DFT results

[DFT (PBEsol)] Ga7NP3As3 in R3m, No. 160, P = 1.5 GPa: mean atomic volume = 19.6 Å³/atom
[SCAN] Ni2PtMn3 in Cmmm, No. 65 (remark: not the ground state; doubtful: it includes the strain energy of another functional's geometry): formation enthalpy = -0.42 eV/atom
[SevenNet-0 (machine-learned potential)] SrMg4Ge3 in P4/mmm: softest optical mode frequency at q = 0 (negative if unstable) = 55.69 cm^-1
[PET-OMat-S (machine-learned potential)] Pt9RuW2 in P4/mmm, No. 123: bulk elastic modulus = 250 GPa
[PET-OMat-S (machine-learned potential)] Pt6TiMg in P4/mmm, No. 123: elastic constant C44 = 116.0 GPa, Poisson's ratio (Voigt–Reuss–Hill average) = 0.305, speed of sound (longitudinal, polycrystalline) = 4.432 km/s, polycrystalline shear wave velocity = 2.349 km/s, Debye temperature Θ_D from the average sound velocity = 314.3 K
[PET-OMat-S (machine-learned potential)] ZnCoNb2 in P4/mmm, No. 123: mean atomic volume = 15.3 Å³/atom
[DFT (PBEsol)] Mn5ZnGa4 in P4/mmm, +2.4% biaxial strain in the (001) plane: near-Fermi-level density of states (DOS, window half-width ≈ 0.2 eV) = 0.546 states/eV per atom, spin polarization around the Fermi energy = -36.85 %, maximum atom-resolved spin moment = 2.583 μB, mean biaxial stress (tension positive) = 4.057 GPa
[r2SCAN meta-GGA] IrFeNb4Ta2 in Pm, No. 6, keeping the Ta2V4FeIr lattice: near-Fermi-level density of states (DOS, window half-width ≈ 0.2 eV) = 0.585 states/eV per atom
[DFT (PBEsol)] ordered Sc0.5Ga0.5N in P3m1, No. 156, P = 1.5 GPa: mean atomic volume = 12.7 Å³/atom
[DFT-LDA] VKN2 in Fd-3m, No. 227: formation enthalpy = -0.95 eV/atom
[SevenNet-0 (machine-learned potential)] Co9B2Ge4 in I-42m, No. 121: G_H = 52.54 GPa, Young's modulus (Voigt–Reuss–Hill average) = 144.2 GPa, elastic constant C11 = 285.7 GPa, elastic constant C12 = 174.5 GPa, elastic constant C13 = 134.9 GPa, elastic constant C33 = 244.4 GPa
[r2SCANh] CaHfN2 in R-3m, P2/m order: computed VBM–CBM gap = 1.50 eV